Compound & Case & Functional & Remark & Result \\
\hline
vacant O site with 2 fluorine atoms introduced, located close to where amorphous Al$_2$O$_3$ meets the (001) face of bixbyite In$_2$O$_3$ & at a depth of 7.3 Å from interface 1 in bixbyite In$_2$O$_3$ & HSE06 & one site in one model; not checked against measurements & passivation reaction energy (negative if exothermic) exchanging atoms with F2 molecules (Fermi level at mid-gap of bixbyite In2O3) -4.75 eV; passivation reaction energy (negative if exothermic) from 2 HF, releasing H2 (Fermi level at mid-gap of bixbyite In2O3) 1.06 eV \\
reaction Ru(cod)(CO)3(g) + 1/9 (CH3)3CNH2(g) → Ru(s) + 59/18 CH3CCH(g) + 3/2 CO2(g) + 1/9 HCN(g) & cod: 1,5-cyclooctadiene & CCSD(T) with measured sublimation enthalpies & - & reaction enthalpy at 298 K 4.55 eV \\